First-principles data

one F atom replacing one O atom in a-InGaZnO₄, at an O site originally bonded to Ga at 1.89 Å, Zn at 2.07 Å, In at 2.13 Å, Zn at 2.15 Å by HSE06 (remark: a learned potential made the glass; not checked against measurements; one site in one model; includes a lasting rearrangement of the glass) → transition level below conduction band (+1/-1) -0.60 eV